Crystal	Case	Theory	Remark	Result
amorphous In-Ga-Zn oxide (In:Ga:Zn = 4:2:3)	Ga atom (bonded to 4 O; to 5 O without the defect; 2.38 Å from the defect) at interstitial H (charge +1; as a hydroxyl; nearest metals Ga at 2.4 Å, Zn at 2.5 Å, In at 2.5 Å, Zn at 2.7 Å and In at 2.7 Å)	r²SCAN	such values missed their lab check; a learned potential made the glass	quadrupole coupling C_Q of ⁷¹Ga -10.5 MHz; field-gradient asymmetry η 0.38
adsorbate-free W(100)	one impact of a neutral 15 eV He atom, normal incidence, impact parameters 0.46 Å to top-layer W and 1.80 Å to W at depth 1.5 Å, slab at 0 K, depth measured from the topmost host atom, positive inward	r²SCAN molecular dynamics	one trajectory, not a mean	distance from the projectile to its nearest atom (at 0.5 fs) 3.50 Å; distance from the projectile to its nearest atom (at 2.9 fs) 2.86 Å; distance from the projectile to its nearest atom (at 5.3 fs) 2.22 Å; distance from the projectile to its nearest atom (at 7.8 fs) 1.59 Å; distance from the projectile to its nearest atom (at 10.5 fs) 1.13 Å; distance from the projectile to its nearest atom (at 11.9 fs) 1.24 Å